Q: What does ωB97M-V/C-PCM//B3LYP-D4 give for the aqueous cleavage of the Ge-Ge bond of Ge(GeH3)(OH)F-GeH3 (a cluster model of germanium) by F⁻ (3 further explicit waters, etchant at 1 mol/L, associative path) (remark: this method missed its lab check; the change with temperature is unreliable; ωB97M-V's barriers for Ge and SiGe are far above those from measured etch rates)?
A: The log10 of the Eyring rate constant per bond (s⁻¹) at 80 °C and 1 M etchant is -5.9.

Task: estimate the ωB97M-V//r2SCAN+rVV10 result for the etch step HF(g) → F (on 1 In) + H (on 1 O) (HF splitting its H-F bond, starting over In and O) on fluorinated bixbyite In<sub>2</sub>O<sub>3</sub>(111), F areal density 10.1 × 10¹⁴ cm⁻² (surface unit cell of 1.78 nm²) (remark: not checked against measurements; a higher saddle may lie on the way; the surface has many forms, and lower ones may exist).
Answer: activation energy from the adsorbed state 0.65 eV, apparent activation barrier relative to the separated reactants -0.36 eV and barrier height for the reverse reaction 0.18 eV